Computed values

PBEsol run on α-cristobalite SiO2(101) with 4.9 single silanols per nm², band of the Si-O stretch of OH bonded to Si (mixed with the motion of the slab's own bonds; one mode per cell) at the reacting site after the step O-HfCl3* + N2H4 → O-HfCl2(NHNH2)* + HCl (earlier: HfCl4 binds at O-H and loses Cl as HCl), 1.6 nm² cell (remark: not checked against measurements; the product may have lower forms; rough, from few k-points) finished: IR intensity per cell summed over both in-plane directions = 140 km/mol
rev-vdW-DF2 run on clean silicon (100) surface with p(2×2) dimer buckling, band of the skeletal bend at N bonded to two C and Si (mixed with the motion of the slab's own bonds; skeletal bend at Si bonded to N and three Si; the lower in wavenumber of 2 such; one mode per cell) at the reacting site after the step Hf(NEtMe)4 → Hf(NEtMe)3* + NEtMe*, cell area 1.2 nm² (remark: not checked against measurements; the product may have lower forms; less sure, as it couples to atoms that were held) finished: surface-normal component of the infrared intensity per cell = 0.2 km/mol